r2SCAN gives the CsKNaP (101̄0) surface (P3̄m1) (4.5 Å film) an E_vac − E_VBM of 1.63 eV. HSE06 gives Mg₇PdC₄ (Amm2) (middle pair) (remark: doubtful: it includes the strain energy of another functional's geometry) an E_int of the pair (< 0 for attraction) of -0.568 eV. vdW-DF3-opt2 predicts that the YNbN₂ (100) surface (Pnma) (14.0 Å film) has a WF of 4.05 eV. PBEsol gives neutral antisite zinc on the nitrogen sublattice (Zn(N)) (next to 4 Li, 3 Mg and 1 Zn) in Li₂MgZnN₂ (R3m) (24-atom cell, from the pure elements) (remark: doubtful) a ΔEf of 6.69 eV.